Computed values

HSE06+D3 gives LiI (P-3m1) (+1% uniaxial strain along [1-100], other dimensions held) a calculated smallest direct gap of 5.189 eV, an energy relative to the unstrained cell of 0.185 meV/atom and a uniaxial stress, positive in tension of 0.205 GPa. Experimentally, unstrained LiI (rock salt, Fm-3m) has a band gap of 6.1 eV (mostly low-temperature values).
HSE06 hybrid DFT gives SnPb2SiO8 (Immm) a calculated smallest direct gap of 1.398 eV.
PBE0-1/3 predicts that Mg2ZnN2 (I4/mmm) (ε_[100] = -1%, uniaxial) has a calculated smallest direct gap of 2.615 eV.
B3LYP predicts that Mg2FeH6 (Fm-3m) (at 5 gigapascals) has a calculated smallest direct gap of 4.632 eV.
r2SCANh predicts that ScBiS2 (P1) has a calculated smallest direct gap of 1.277 eV.
HSE06 hybrid DFT predicts that CsCN (Pmmn) has a calculated smallest direct gap of 6.800 eV.
B3PW91 gives Sc3In2N5 (I4/mmm) a calculated smallest direct gap of 2.051 eV.
HSE06 hybrid DFT predicts that KCu3O2 (P2) has a calculated smallest direct gap of 2.494 eV.
HSE06 hybrid DFT predicts that Pb2HfTiO6 (Imm2) has a calculated smallest direct gap of 3.315 eV, a hole mass (harmonic mean over directions) of 1.174 m_e, a shear modulus (Hill average) of 54.30 GPa, a Young's modulus (Hill average) of 141.5 GPa, a Poisson's ratio (Hill average) of 0.303 and a longitudinal speed of sound in a polycrystal of 4.713 km/s.
r2SCAN meta-GGA gives FrPdH (Cmcm) a calculated smallest direct gap of 1.159 eV.
DD-PBE0 gives CaAu2SiSTe3 (Cm) a calculated smallest direct gap of 1.168 eV.
M06-2X predicts that Ca2TiGeO6 (Fm-3m) has a calculated smallest direct gap of 8.140 eV.